Q: What does DD-PBE0 on HSE06 geometries give for a zinc substitutional on tin in rutile SnO2 (charge +1, spin 3/2, about Cs symmetry, nucleus: Sn with 6 O at 2.00 to 2.16 Å, 2.16 Å from the atom with the most spin, mean of 2 alike) (remark: a lower, rearranged state exists; the isotropic part lacks core polarization)?
A: The isotropic ¹¹⁹Sn hyperfine coupling a is 47.6 MHz and the axial ¹¹⁹Sn hyperfine coupling b (A∥ = a + 2b) is 2.10 MHz.